{"formula": "nitrogen-on-oxygen substitutional defect in InGaZnO4 (amorphous, low density, 5.24 g/cm³)", "case": "on a fourfold-coordinated O site with Zn (2.02, 2.04 Å) and In (2.22, 2.23 Å) neighbors in the defect-free host", "xc": "HISS", "remark": "a learned potential made the glass; not checked against measurements, and a related check on crystals missed; a single hole may be bound too weakly; one site in one model; includes a lasting rearrangement of the glass", "correlation energy U including structural relaxation [eV]": 0.01}
{"formula": "V_N near the Si3N4/Si(111) interface", "case": "layer: amorphous Si3N4, distance from interface 2: 2.2 Å, bonded atoms: 3 Si", "xc": "TASK", "remark": "one site in one model; the same calculation in HSE06 missed its lab check", "U_eff (q = 0) [eV]": -1.35}
{"formula": "missing O atom near the interface of amorphous SiO2 with amorphous InGaZnO4", "case": "layer: amorphous InGaZnO4, distance from interface 2: 1.2 Å, bonded atoms: 3 In", "xc": "TASK", "remark": "one site in one model; an unsure charge correction; the same calculation in HSE06 missed its lab check", "U_eff (q = 0) [eV]": 1.31}
{"formula": "N on O's site in amorphous In-Ga-Zn oxide (In:Ga:Zn = 1:1:4)", "case": "at an O site originally bonded to Zn at 1.94 Å, Zn at 1.99 Å, Zn at 2.01 Å, Zn at 2.02 Å", "xc": "HISS", "remark": "a learned potential made the glass; not checked against measurements, and a related check on crystals missed; a single hole may be bound too weakly; one site in one model; may include the glass's own relaxation; includes a lasting rearrangement of the glass", "correlation energy U including structural relaxation [eV]": -0.09}
{"formula": "an O vacancy near the interface of amorphous Al2O3 on β-Ga2O3(-201)", "case": "0.8 Å into the β-Ga2O3 from interface 2, at a site bonded to 3 Ga", "xc": "r²SCAN", "remark": "one site in one model; includes a wider rearrangement of the stack; the same calculation in HSE06 missed its lab check", "U_eff (q = +1) [eV]": -0.69}
{"formula": "an O vacancy near the interface of amorphous Al2O3 on amorphous SiO2", "case": "2.6 Å into the amorphous Al2O3 from interface 1, at a site bonded to 3 Al", "xc": "TASK", "remark": "one site in one model; the same calculation in HSE06 missed its lab check", "U_eff (q = 0) [eV]": 1.95}
{"formula": "O_i in a-In2O3", "case": "site optimized at q = 0 to a peroxide unit, with In neighbors 2.23, 2.31 and 2.49 Å from one O and 2.16 and 2.43 Å from the other", "xc": "HISS", "remark": "a learned potential made the glass; not checked against measurements, and a related check on crystals missed; a single hole may be bound too weakly; one site in one model", "correlation energy U including structural relaxation [eV]": -0.79}
{"formula": "V_O near the Al2O3/4H-SiC(0001) interface", "case": "interface 2, 4H-SiC (000-1) (C face)/amorphous Al2O3, d = 2.2 Å into the Al2O3, site bonded to 3 Al atoms", "xc": "HISS", "remark": "one site in one model; includes a wider rearrangement of the stack; not converged with the cell's size; a lower structure may be missing; the same calculation in HSE06 missed its lab check", "U_eff (q = +1) [eV]": 0.08}
{"formula": "O2 interstitial in amorphous In-Ga oxide with a cation ratio of In:Ga = 1:1", "case": "void-adjacent site where it sits as triplet O2 in charge state 0, neither O bonded to a metal", "xc": "HISS", "remark": "a learned potential made the glass; not checked against measurements, and a related check on crystals missed; one site in one model", "correlation energy U including structural relaxation [eV]": 0.75}
{"formula": "O vacancy near the interface of monoclinic-phase HfO2(001) on an amorphous SiO2 layer", "case": "0.5 Å into the monoclinic HfO2 from interface 2, at a site bonded to 2 Hf + 1 Si", "xc": "HISS", "remark": "one site in one model; includes a wider rearrangement of the stack; the same calculation in HSE06 missed its lab check", "U_eff (q = +1) [eV]": 0.20, "U_eff (q = 0) [eV]": 1.90}
{"formula": "a Si dangling bond (backed by two Si and one O) near the interface of SiO2 on Si(001) (model 3)", "case": "0.8 Å into the Si from interface 2", "xc": "HSE", "remark": "one site in one model; this method failed its lab check", "U_eff (q = 0) [eV]": 0.75}
{"formula": "a Ga vacancy near the interface of Al2O3 on GaN(0001)", "case": "6.1 Å into the GaN from interface 1, the Ga face, (0001), of GaN against Al2O3, at a site bonded to 4 N", "xc": "TASK", "remark": "one site in one model; a broken-symmetry spin state; the same calculation in HSE06 missed its lab check", "U_eff (q = 0) [eV]": 0.87}
{"formula": "N_O defect in a-In-Zn-O (In/Zn = 1/5)", "case": "O site originally coordinated by four Zn atoms at 1.95, 1.96, 1.96 and 2.01 Å", "xc": "HSE", "remark": "a learned potential made the glass; not checked against measurements, and a related check on crystals missed; a single hole may be bound too weakly; one site in one model", "correlation energy U including structural relaxation [eV]": -0.45}
{"formula": "N on O's site in amorphous In-Ga-Zn oxide (In:Ga:Zn = 4:2:3)", "case": "at an O site originally bonded to Ga at 1.82 Å, Zn at 1.97 Å, Zn at 2.02 Å, In at 2.26 Å", "xc": "HSE", "remark": "a learned potential made the glass; not checked against measurements, and a related check on crystals missed; a single hole may be bound too weakly; one site in one model", "correlation energy U including structural relaxation [eV]": -0.19}
{"formula": "Si on C's site near the interface of SiO2 on 4H-SiC(1-100)", "case": "0.2 Å into the amorphous SiO2 from interface 1, at a site bonded to 1 O + 3 Si", "xc": "HISS", "remark": "one site in one model; the same calculation in HSE06 missed its lab check", "U_eff (q = 0) [eV]": 3.48, "U_eff (q = -1) [eV]": 0.44}
{"formula": "Ge dangling-bond defect (three Si nearest neighbors) near the interface of SiO2 with (001)-oriented relaxed Si0.75Ge0.25", "case": "Si0.75Ge0.25 side of interface 2, d = 0.6 Å", "xc": "HISS", "remark": "one site in one model; the same calculation in HSE06 failed its lab check on Si and SiC", "U_eff (q = 0) [eV]": 0.84}
{"formula": "O interstitial in amorphous In-Ga-Zn-O (In:Ga:Zn = 4:1:1)", "case": "site that forms a peroxide in charge state 0, with O–In bond lengths of 2.21 and 2.24 Å for one O and 2.16, 2.19 and 2.36 Å for the other", "xc": "DD-PBE0", "remark": "a learned potential made the glass; not checked against measurements, and a related check on crystals missed; a single hole may be bound too weakly; one site in one model; includes a lasting rearrangement of the glass", "correlation energy U including structural relaxation [eV]": -0.80}
{"formula": "amorphous gallium zinc oxide (Ga:Zn = 1:2 in atomic ratio) with interstitial oxygen", "case": "at a site where it rests at charge 0 as a peroxide ion, with O bonded to Zn at 1.97 Å, Ga at 2.21 Å, Zn at 2.24 Å, and O bonded to Zn at 1.93 Å, Zn at 2.00 Å", "xc": "HSE", "remark": "a learned potential made the glass; not checked against measurements, and a related check on crystals missed; a single hole may be bound too weakly; one site in one model; includes a lasting rearrangement of the glass", "correlation energy U including structural relaxation [eV]": -0.84}
{"formula": "interstitial O in amorphous Ga2O3", "case": "at a site where it rests at charge 0 as a peroxide ion, with O bonded to Ga at 1.89 Å, Ga at 2.02 Å, and O bonded to Ga at 1.88 Å, Ga at 2.05 Å", "xc": "DD-PBE0", "remark": "a learned potential made the glass; not checked against measurements, and a related check on crystals missed; a single hole may be bound too weakly; one site in one model", "correlation energy U including structural relaxation [eV]": -1.14}
{"formula": "interstitial oxygen near the interface of SiO2 on Si3N4", "case": "z = 1.9 Å into a-SiO2 (z = 0 at interface 1), nearest bonded atoms 2 Si at q = +2 and 2 Si at q = -2", "xc": "r²SCAN", "remark": "one site in one model; includes a wider rearrangement of the stack; the defect moves or rebonds away from this site; not converged with the cell's size; the same calculation in HSE06 missed its lab check", "U_eff (q = +1) [eV]": 0.69, "U_eff (q = 0) [eV]": 2.30}
{"formula": "N_O defect in a-In-Zn-O (In/Zn = 2/1)", "case": "at the oxygen position bound to indium at 2.09, 2.22 and 2.25 Å and to zinc at 2.47 Å before defect formation", "xc": "r²SCAN", "remark": "a learned potential made the glass; not checked against measurements, and a related check on crystals missed; a single hole may be bound too weakly; one site in one model; includes a lasting rearrangement of the glass", "correlation energy U including structural relaxation [eV]": -1.61}
{"formula": "Ga DB backed by three N atoms near the GaN(1-100)/SiO2 interface", "case": "GaN side of interface 2, d = 0.7 Å", "xc": "r²SCAN", "remark": "one site in one model; the same calculation in HSE06 failed its lab check on Si and SiC", "U_eff (q = 0) [eV]": 0.92}
{"formula": "missing O atom near the interface of amorphous HfO2 with amorphous InGaZn4O7", "case": "4.0 Å from interface 1 in a-InGaZn4O7, coordinated by 1 In and 3 Zn", "xc": "HISS", "remark": "one site in one model; a nearby site is lower; a lower state of another sort isn't counted; not converged with the cell's size; a lower structure may be missing; the same calculation in HSE06 missed its lab check", "U_eff (q = +1) [eV]": -0.82}
{"formula": "an interstitial O2 molecule in amorphous In-Ga-Zn oxide (In:Ga:Zn = 1:4:1)", "case": "at a site beside a void where it rests at charge 0 as a triplet O2 molecule, with O bonded to no metal, and O bonded to no metal", "xc": "DD-PBE0", "remark": "a learned potential made the glass; not checked against measurements, and a related check on crystals missed; one site in one model", "correlation energy U including structural relaxation [eV]": -0.39}